DFT results

Crystal; Space group; Case; Theory; Remark; Result
Ba2PdAg3Sb4; P-4m2; Pb substituting for Ag (4-fold site), 1 in 12; N12; doubtful: it includes the strain energy of another functional's geometry; energy of substitution 0.9 eV
CoRh2Se6; C2/m; (110) surface, thickness t = 14.3 Å; GGA-PBEsol; -; average DOS within approximately ±0.2 eV of the Fermi level 0.500 states/eV per atom
Mg4Ac8Ni4O23N; P4mm; -; r²SCAN; -; "length of lattice vector a 7.823 Å; lattice parameter c 7.828 Å"
CoFeMn2; Pmm2; Re replacing Mn (Re_Mn) (next to 2 Co, 4 Fe and 6 Mn), on 1 of 16 sublattice sites; GGA-PBEsol; -; average DOS within approximately ±0.4 eV of the Fermi level 1.194 states/eV per atom
GeLaNNi; P4/nmm; neutral La-site vacancy (V_La), 32-atom supercell; GGA-PBEsol; -; average DOS within approximately ±0.4 eV of the Fermi level 0.441 states/eV per atom
ReSeTe; -; neutral Te-on-Se antisite defect (Te_Se) (site 2 of 2) in a sheet, 36-atom supercell; HSE; -; "thickness d from the bottommost to the topmost atom 3.759 Å; mean outward displacement of first-shell atoms from the defect site 0.003 Å; largest displacement of a host atom 0.043 Å"
GeSn; R3m; neutral Ge-site vacancy (V_Ge) (site 1 of 4), 32-atom supercell; r²SCAN; -; "mean outward displacement of first-shell atoms from the defect site -0.204 Å; largest displacement of a host atom 0.453 Å"
CsSSe2V; P-1; -; PBEsol+DMFT; -; "largest persistent d-electron local moment in the paramagnet 0.738 μ_B; largest instantaneous d-shell moment m_inst 1.882 μ_B; quasiparticle mass enhancement 2.024"